crystal & case & theory & remark & avg. cation Bader charge, cation layer no. 1 from surface, avg. of both faces [e] & avg. cation Bader charge, cation layer no. 2 from surface, avg. of both faces [e] & avg. cation Bader charge, cation layer no. 3 from surface, avg. of both faces [e] \\
\hline
a free-standing (-111) film of 5 cation layers cut from monoclinic (P21/c) HfO2 & with 1 × (3 O replaced by 2 N) on each face per 44 Å² cell & r2SCAN+rVV10 & not checked against measurements & 2.51 & 2.65 & 2.66 \\